DFT results

At the HSE06, on the structure from r2SCAN, of the electrons alone, at long wavelengths level, Gd2Ni2O5 (P4/mmm, no. 123) shows a birefringence Δn calculated with HSE06 of 0.202 and a n_HSE06 of 2.435.